* hafnium monoboride (space group No. 63), (001) surface plane, film thickness 8.0 Å: HISS calculated energy band gap 0.00 eV; vs experiment: bulk HfB (cubic, Fm-3m): band gap 0 eV (a metal, no gap)
* ScWN3 (space group P21/m), (010) surface, 3.5 Å film: GGA-PBEsol calculated energy band gap 1.31 eV